Calculated properties

| Crystal | Space group | Case | Method | Result |
|---|---|---|---|---|
| TaNbN2 | Pmm2 | - | HSE06 | average volume per atom 10.7 Å3/atom |
| KF | Fm-3m | +0.8% biaxial strain in the (111) plane | PBEsol | ΔE vs. the undeformed cell 0.189 meV per atom; mean biaxial stress (tension positive) 0.412 GPa |